HSE06 gives Cs2InP [Amm2] a computed least direct gap of 0.74 eV and a computed band gap with spin-orbit coupling of 0.70 eV. r2SCAN predicts that K3SmF6 [P2_1/c] has a volume of 19.1 Å³/atom. r2SCAN gives Ca2ScMn6Si6 [I4/mmm] a largest spin moment within a sphere of 3.38 μB. r2SCAN predicts that Ta3MoS6 [P6_322] has a states at the Fermi level of 0.099 per eV per atom. r²SCAN+rVV10 predicts that C10H10O4 [P2_1/c] has a hole mass (along c) of 2.7 m_e and a hole mass (along b) of 8.0 m_e. r2SCAN predicts that SrGe3S4 [Pm] has a volume of 22.4 Å³/atom. r2SCAN predicts that La2Pt4Zn5 [Fmmm] has a states at Fermi level with spin-orbit coupling of 0.37 per eV per atom and a cohesive energy with spin-orbit coupling of 4.02 eV/atom. GW (G0W0@r²SCAN) gives Ca3VN3 [Cmcm] a computed least direct gap of 1.67 eV, a quasiparticle weight at valence top of 0.70 and a quasiparticle weight at conduction bottom of 0.74. r2SCAN predicts that Y2Ni3AgSi4 [P-4m2] has a mean Bader charge (Y) of 1.73 e, a mean Bader charge (Ni) of -0.82 e, a mean Bader charge (Ag) of -0.62 e and a mean Bader charge (Si) of -0.09 e. r2SCAN predicts that YPdZnSi2 [I-4m2] has an electrons per atom (filled shells, Y 4d) of 2.3, a band centre from the Fermi level (filled shells, Y 4d) of -2.93 eV, an electrons per atom (filled shells, Pd 4d) of 9.3, a band centre from the Fermi level (filled shells, Pd 4d) of -4.15 eV, an electrons per atom (filled shells, Zn 3d) of 9.9 and a band centre from the Fermi level (filled shells, Zn 3d) of -8.11 eV. r2SCAN gives Zr2MnPt [P4/mmm] a nearest neighbours (Zr–Pt) of 2.89 Å and a nearest neighbours (Zr–Mn) of 2.90 Å. r2SCAN predicts that CaSbO3 [R3] has a computed least direct gap of 2.82 eV and a computed band gap with spin-orbit coupling of 2.73 eV. r2SCAN gives YSc2AlC [P4/mmm] a nearest neighbours (Sc–C) of 2.27 Å, a nearest neighbours (Y–C) of 2.42 Å and a nearest neighbours (Y–Al) of 3.21 Å. r²SCAN+rVV10 predicts that SrHgGeS4 [Ama2] has a field gradient Vzz (Sr) of -3.35 ×10²¹ V/m², a field gradient's asymmetry (Sr) of 0.70, a quadrupole coupling size (Sr) of 24.7 MHz, a highest NQR line (Sr) of 3.95 MHz, a field gradient Vzz (Ge) of -3.53 ×10²¹ V/m² and a field gradient's asymmetry (Ge) of 0.77. r²SCAN with spin–orbit coupling gives YSb5O12 [R-3m] a valence spin splitting of 0.00 meV, a valence spin splitting coefficient α of 0.00 eV Å, a conduction spin splitting of 0.00 meV and a conduction spin splitting coefficient α of 0.00 eV Å. r2SCAN gives Sc5NiRh4 [P4/mmm] a mean Bader charge (Sc) of 1.56 e, a mean Bader charge (Ni) of -1.42 e and a mean Bader charge (Rh) of -1.59 e. r²SCAN+rVV10 predicts that C16H26NiO2S4 [P-1] has an energy above hull of 108 meV/atom, a cohesive energy of 4.42 eV/atom and a density of 1.56 g/cm³. r2SCAN predicts that BaMgAgSn2 [I-4m2] has a states at the Fermi level per eV per atom of its element (Ba 5d) of 0.25, a states at the Fermi level per eV per atom of its element (Ag 4d) of 0.053, a states at the Fermi level per eV per atom of its element (Sn 5s) of 0.020 and a states at the Fermi level per eV per atom of its element (Sn 5p) of 0.40. r²SCAN+rVV10 gives Sr4Ga2Bi5 [P2/m] an absorption of a small sphere in water (400 to 700 nm) of 15 μm²/μm³ and an absorption of a small sphere in water (700 to 1350 nm) of 8.6 μm²/μm³. r2SCAN predicts that Ti6IrZn [Pm-3] has a permittivity at 633 nm (ε1) of -7.0 and a permittivity at 633 nm (ε2) of 25. r²SCAN with spin–orbit coupling predicts that BaCdOS [P6_3mc] has a valence spin splitting of 0.00 meV and a conduction spin splitting of 0.00 meV. r2SCAN predicts that CaPd4In6 [P-6m2] has a colour CIELAB (L*) of 87, a colour CIELAB (a*) of -2, a colour CIELAB (b*) of 12 and a colour CIELAB (C*) of 12. HSE06 gives Sr3CaRu2O9 [P2_1/c] a computed least direct gap of 2.64 eV. r2SCAN predicts that Mg3CuZn2 [Cmcm] has a mean Bader charge (Mg) of 1.37 e, a mean Bader charge (Cu) of -2.09 e and a mean Bader charge (Zn) of -0.91 e.